compound & space group & functional & remark & C44 [GPa] & polycrystalline Poisson's ratio ν (Hill average) & polycrystalline longitudinal elastic wave velocity v_l [km/s] & speed of sound (shear waves, polycrystal) [km/s] & elastic Debye temperature θ_D [K] \\
\hline
Cu2InAlO4 (copper indium aluminum oxide) & No. 166 & MACE-MPA-0 (machine-learned potential) & - & 25.37 & 0.348 & 5.791 & 2.797 & 405.7 \\
Cd2Zn3Se2Te3 & R3m & PET-OMAD-S (machine-learned potential) & - & 17.05 & 0.327 & 3.604 & 1.826 & 200.4 \\
Br1 Cs2 P1 Rb2 & No. 166 & DFT (PBE) & doubtful & 4.38 & 0.283 & 2.075 & 1.142 & 102.0 \\
CdZn2O3 & P3m1 & PET-OMAD-S (machine-learned potential) & - & 22.66 & 0.391 & 5.146 & 2.178 & 311.0 \\